First-principles data

Task: estimate the HSE06+rVV10 on r²SCAN+rVV10 geometries result for single Pd atom on freestanding monolayer 1H-MoSe2 with one Mo and its six coordinating Se atoms removed (remark: not checked against measurements; the empty opening is metastable; leaving the opening costs more).
Answer: activation energy for penetration of the sheet from the site where it lands 0.94 eV

Q: What does r2SCAN give for a Si dangling bond (backed by three Si, a centre of the Pb family) near the interface of SiO2 on Si(110) (0.9 Å into the Si from interface 1, total charge 0, reaction: Si• + H2 → Si-H + H) (remark: one path at one site in one model; the released atom ends up bonded, not free; the same calculation in HSE06 missed its lab check)?
A: The energy change from the isolated neutral dangling bond and gaseous H2 to the initial state is 0.24 eV, the ΔETS vs. DB⁰ + H2(g) is 1.22 eV, the energy of the final state with respect to the neutral dangling bond plus free H2 is 0.34 eV and the reaction energy from isolated reactants to isolated products is 1.22 eV.